Computed values

We ran r2SCAN+rVV10 on the neutral Hf self-interstitial in HfSnS$_2$Se$_2$ (Pm) (24-atom supercell, elemental reference states) (remark: doubtful: it includes the strain energy of another functional's geometry) and found that its formation energy is -2.94 eV.